Computed values

Task: estimate the r2SCAN+rVV10 result for the reaction S-H* + ZnEt2 → S-ZnEt* + C2H6 (first ligand exchange) on 2×1-reconstructed Ge(100) with SH and H sharing each dimer and no alternation of the SH side along the row (1.28 nm² simulation cell).
Answer: transition-state interatomic distance of the H–C bond made in the reaction 1.57 angstrom, transition-state interatomic distance of the Zn–S bond made in the reaction 2.83 angstrom, transition-state interatomic distance of the S–H bond broken in the reaction 1.60 angstrom, transition-state interatomic distance of the Zn–C bond broken in the reaction 2.08 angstrom and minimum possible magnitude of the imaginary frequency at the saddle point 920 1/cm

Task: estimate the r2SCAN+rVV10 result for a shorted capacitor of tetragonal (P4mm) PbZr0.5Ti0.5O3 (001) between Ni(001) electrodes (16 cation planes thick, ending in (Zr,Ti)O2 below and PbO above, ordered alloy, fcc Ni strained to fit the film, single domain, polarized away from the top interface) (remark: not checked against measurements; an interface reacted; carriers spilled into the film in r2SCAN+rVV10, so barriers and fields reflect a pinned band edge, not the interface).
Answer: normalized out-of-plane polarization P/P_bulk in the middle of the film 88 %